DFT results

[r2SCAN+rVV10] Pb3VO4(PO4) (R3), no spin: ΔH_f = -2.10 eV/atom
[r2SCAN+rVV10] Ba6Al2O9 (I4/m): net magnetic moment μ = 0.00 μB/atom